Calculations on the recoil ejection of SiF from the surface of Si(111) with singly terminated top-layer atoms (7.8 per nm² carrying F instead of H, any others keeping H) (COM kick to SiF along the outward normal, E_recoil = 7.607 eV, 3 Si-Si bonds to slab, group's Si at depth 1.61 Å from topmost atom, A_cell = 1.15 nm², T = 0 K, one run) with r²SCAN molecular dynamics yield a SiF height at 9.45 fs relative to its initial position of 0.52 Å, a SiF height at 20.08 fs relative to its initial position of 1.03 Å, a SiF height at 33.8 fs relative to its initial position of 1.54 Å, a SiF height at 50.38 fs relative to its initial position of 2.03 Å, a SiF height at 68.99 fs relative to its initial position of 2.52 Å and a SiF height at 91.88 fs relative to its initial position of 3.04 Å.
Calculations on the recoil ejection of SiF from the surface of β-Si3N4(0001) with 6.0 F and 6.0 NH per nm² (kick 25° from the outward normal at a random open azimuth to the group SiF as a whole, which has 3 Si-N bonds to the surface and whose Si lies 1.28 Å below the highest atom, 1.50 nm² cell at 0 K, one trajectory after a recoil of 21.89 eV) with r²SCAN molecular dynamics yield a SiF height at 6.69 fs relative to its initial position of 0.56 Å, a SiF height at 12.6 fs relative to its initial position of 1.00 Å, a SiF height at 21.06 fs relative to its initial position of 1.54 Å, a SiF height at 30.51 fs relative to its initial position of 2.05 Å, a SiF height at 41.41 fs relative to its initial position of 2.54 Å and a SiF height at 54.11 fs relative to its initial position of 3.02 Å.